DFT results

Task: estimate the r²SCAN+rVV10 result for the reaction AlMe2(OiPr) → AlMe2* + OiPr* (AlMe2(OiPr) = isopropoxodimethylaluminium) on clean TiN(100) surface (1.16 nm² cell).
Answer: Al-O distance at the transition state (a bond that the reaction breaks) 3.20 Å and lower bound on the transition state's imaginary frequency 99 cm-1